| Formula | Method | Remark | Log10 of an upper bound on the high-pressure rate constant in s⁻¹ (200 °C) | Log10 of an upper bound on the high-pressure rate constant in s⁻¹ (300 °C) | Log10 of an upper bound on the high-pressure rate constant in s⁻¹ (400 °C) |
|---|---|---|---|---|---|
| the gas-phase reaction MnCp(CO)2(NH3) → MnCp(CO)(NH3) + CO | a collision-limit estimate on CCSD(T)//PBE0-D3(BJ) | not checked against measurements; a ground state's spin is unsure; a large T1 diagnostic | -0.4 | 3.1 | 5.5 |
| the gas-phase reaction BMe2(CF3) → BMe(CF3) + Me | a collision-limit estimate on CCSD(T)//PBE0-D3(BJ) | not checked against measurements | -31.0 | -22.3 | -16.3 |
| gas-phase reaction SiH3(OiPr) → SiH3 + OiPr | a collision-limit estimate on CCSD(T)//PBE0-D3(BJ) | not checked against measurements | -33.4 | -24.3 | -18.0 |
| gas-phase reaction [InMe2(NH2)]2 → 2 InMe2(NH2) | a collision-limit estimate on ωB97M(2)//PBE0-D3(BJ) | not checked against measurements | -2.0 | 2.0 | 4.8 |